Computed values

the study of a defect in DD-RSH-CAM (with r²SCAN's lattice and size correction) run on Ba6ZrO8 (Fm-3m, #225), interstitial sulfur atom finished: defect's donor level by DD-RSH-CAM, below the conduction-band bottom = 2.21 eV, defect's acceptor level by DD-RSH-CAM, above the valence-band top = 3.25 eV, defect's deepest level by DD-RSH-CAM, from the nearer band edge = 2.21 eV
r²SCAN run on Ag2BeSiO4 (Pca2_1, #29), (101) surface plane (remark: may be polar) finished: surface energy = 0.84 J/m2
r²SCAN+rVV10 run on ordered Mg0.5Zn0.5Te0.5Se0.5 (R3m, #160) finished: volume = 27.3 Å³/atom
G0W0 from r²SCAN, before the exciton run on Ba3Sr4O7 (R-3m, #166) finished: calculated band gap by G0W0, before the exciton = 4.73 eV
r²SCAN run on Ba2MnRuO6 (C2/m, #12), neutral oxygen monovacancy finished: change of the net moment by a vacancy = 1.98 μB
r²SCAN run on rock salt ZrSe (Fm-3m, #225), non-spin-polarized finished: calculated band gap = 0.00 eV
r²SCAN, Reuss's bound at 300 K run on Hf2Se (P63/mmc) finished: Reuss bulk modulus at 300 K by r2SCAN = 119.2 GPa
G0W0 with spin-orbit coupling run on Zn2SiSe4 (I-42m, #121) finished: calculated band gap = 3.54 eV
r²SCAN run on Sc6N5 (C2/m, #12), (131) surface plane finished: surface energy = 1.37 J/m2
r²SCAN+rVV10 run on Mg3HgTe4 (P-43m), neutral Te vacancy finished: change of the net moment by a vacancy = 0.00 μB
r²SCAN run on Sr3GeO5 (I4cm), (211) surface (remark: perhaps lowered by a distortion) finished: surface energy = 1.10 J/m2
r²SCAN+rVV10 run on Sr4Se3 (R-3m) finished: formation energy = -2.00 eV/atom